{"compound": "monoclinic Sc₆InGa₂S₃", "space_group": "C2/m", "method": "PBEsol", "polycrystalline longitudinal sound velocity [km s⁻¹]": 5.758, "transverse wave speed cT in a polycrystalline solid [km s⁻¹]": 3.221, "elastic-constant Debye temperature TD [K]": 399.1}